Calculated properties

When an O atom (neighbours Ga at 1.83 Å (which has 4 O), Ga at 1.92 Å (4 O), In at 2.06 Å (5 O); 1.38 Å from the defect) at an O vacancy (charge +2; the missing O was bonded to 1 In, 2 Ga and 1 Zn; nearest metals Ga at 2.1 Å, Ga at 2.2 Å, In at 2.5 Å, Zn at 2.8 Å and Ga at 3.7 Å) in reduced-density amorphous InGaZnO4 (ρ = 5.53 g cm⁻³) is calculated with r²SCAN ΔSCF (remark: not checked against measurements; a learned potential made the glass; without the cell's charged background, about 0.2 eV higher per unit of positive charge), the EB(O 1s) − ⟨EB(O 1s, defect-free film)⟩ is 0.73 eV.

We ran PBEsol ΔSCF on HSE06 geometries on an O atom (bonded to 2 Si at 1.60 to 1.64 Å with an angle of 149°; 3.0 Å from the defect's centre; 4.2 Å into the amorphous SiO2 from the interface) at interstitial H (charge -1; 4.5 Å into the amorphous SiO2 from the interface) in a stack of (001)Si/SiO2 structure (model no. 3) (remark: atoms' shifts narrowly missed their lab check; one small model of the interface) and found that its ΔBE (O 1s, same atom, with defect minus without) is -0.82 eV, its contribution of initial-state effects to the oxygen 1s XPS shift compared with the same atom without the defect is -0.73 eV and its O 1s chemical shift due to final-state effects, relative to the same atom in the defect-free system is -0.09 eV.

We ran LAK ΔSCF on r²SCAN geometries on an O atom (of a hydroxyl; neighbours In at 2.07 Å (which has 5 O), In at 2.14 Å (6 O); H at 0.976 Å; 0.98 Å from the defect) at interstitial H (charge +1; as a hydroxyl; nearest metals In at 2.6 Å, Ga at 2.6 Å, In at 2.8 Å, In at 3.1 Å and In at 3.1 Å) in amorphous indium gallium zinc oxide with an atomic ratio of In:Ga:Zn = 3:2:1 (remark: a learned potential made the glass; includes a lasting rearrangement of the glass; without the cell's charged background, about 0.2 eV higher per unit of positive charge) and found that its EB(O 1s) − ⟨EB(O 1s, defect-free film)⟩ is 1.27 eV.

When an O atom (bonded to C, and to Si of the surface) of intact adsorbed butanal on dehydrated amorphous SiO2 with strained, exposed Si sites and 1.4 free OH/nm² (adsorption density 0.69 nm⁻²) is calculated with r²SCAN ΔSCF on r²SCAN+rVV10 geometries (remark: not checked against measurements; one small patch, and a learned potential made the glass; the surface is metastable, as it has a lower form; at best metastable, as a reacted form is lower; less sure, as electrons probably drifted into a level that the hole pulls down), the core-level O 1s binding-energy shift (relative to O bonded to C in gaseous butanal) is 2.37 eV and the final-state (screening) part of the O 1s shift (relative to O bonded to C in gaseous butanal) is -1.18 eV.

We ran HSE06 ΔSCF on r²SCAN geometries on S on the O site (S_O) in bixbyite In2O3 (Ia-3) (charge +2, atom: O with 1 S at 1.68 Å and 2 In at 2.27 to 2.29 Å, 1.7 Å from the defect) (remark: such values missed their lab check) and found that its O 1s core-level shift relative to the perfect crystal is 2.70 eV.

We ran PBEsol ΔSCF on r²SCAN geometries on Sb on the Ga site (Sb_Ga) in β-Ga2O3 (C2/m) (charge +2, on the Ga site with 6 O at 1.94 to 2.07 Å, atom: O with 3 Ga at 1.93 to 2.19 Å and 1 Sb at 2.02 Å, 2.0 Å from the defect) (remark: such values missed their lab check) and found that its O 1s core-level shift relative to the same site in the perfect crystal is 1.30 eV and its O 1s binding energy minus its site-averaged value in the defect-free lattice is 1.41 eV.

We ran LAK ΔSCF on r²SCAN geometries on an O atom (of a hydroxyl; neighbours Zn at 1.93 Å (which has 4 O), Zn at 1.98 Å (4 O); H at 0.980 Å; 0.98 Å from the defect) at interstitial H (charge -1; as a hydroxyl; nearest metals Zn at 2.4 Å, Zn at 2.5 Å, Zn at 2.6 Å, Ga at 2.6 Å and Zn at 3.0 Å) in amorphous indium gallium zinc oxide with an atomic ratio of In:Ga:Zn = 1:3:6 (remark: a learned potential made the glass; metals trap two of the electrons, and in HSE06 such forms are almost never as stable as charge +1; includes a lasting rearrangement of the glass; without the cell's charged background, about 0.2 eV higher per unit of positive charge) and found that its EB(O 1s) − ⟨EB(O 1s, defect-free film)⟩ is 1.01 eV.

We ran r²SCAN ΔSCF on an O atom (neighbours Zn at 1.95 Å (which has 3 O), In at 2.06 Å (4 O), In at 2.12 Å (5 O); 2.58 Å from the defect) at interstitial H (charge -1; as H on metal; nearest metals Zn at 1.6 Å, In at 2.1 Å, In at 2.3 Å, Zn at 2.6 Å and Zn at 3.1 Å) in amorphous oxide of In and Zn in the atomic ratio 1:1 (remark: not checked against measurements; a learned potential made the glass; usually not the lowest form at this charge; includes a lasting rearrangement of the glass; without the cell's charged background, about 0.2 eV higher per unit of positive charge) and found that its EB(O 1s) − ⟨EB(O 1s, defect-free film)⟩ is -0.34 eV.